DFT results

RuP2(010) (Pnnm)/CuGaSe2(103) (I-42d) interface / r2SCAN+rVV10 / ideal work of separation: 1.07 J m⁻² / shortest distance across the interface: 2.17 Å / interface dipole Δ: -0.0345 eV
Y2C(0001) (R-3m)/InN(0001)A (P63mc) interface / r2SCAN+rVV10 (remark: this method failed a lab check: work of separation) / ideal work of separation: 3.59 J m⁻²